Simulation summary

SevenNet-0 (machine-learned potential) run on MoPt2-type WPt2 finished: heat of formation = -0.39 eV per atom
LDA run on ZrTi2N [Cmmm] finished: heat of formation = -1.23 eV per atom
LDA run on YCuSSe [P3m1] (remark: doubtful: it includes the strain energy of another functional's geometry) finished: heat of formation = -1.38 eV per atom
WC run on AuCu2Zn [I-4m2] finished: heat of formation = -0.15 eV per atom
r2SCAN run on SrCu2GeS3Se [P1] finished: heat of formation = -0.89 eV per atom
PBEsol run on antimony trisulfide (Sb2S3) [P2_1/m] finished: heat of formation = -0.25 eV per atom; vs measured: Sb2S3 (Pnma): formation enthalpy -36 kcal/mol (298 K)
HSE06 run on NiIn2 [Fm-3m] (remark: doubtful: it includes the strain energy of another functional's geometry) finished: heat of formation = -0.19 eV per atom
PBEsol run on Ta3Se [Pm-3n] finished: heat of formation = -0.01 eV per atom
r2SCAN run on Ga4AlP2As3 [R3m] finished: heat of formation = -0.52 eV per atom
PET-OMAD-S+D3(BJ) (machine-learned potential) run on Na3AlP2 [Ibam] finished: heat of formation = -0.51 eV per atom
r2SCAN run on VTa4MoC6 [P-3m1] finished: heat of formation = -0.56 eV per atom
r2SCAN run on Ti3Zn2Si [P4/mmm] finished: heat of formation = -0.34 eV per atom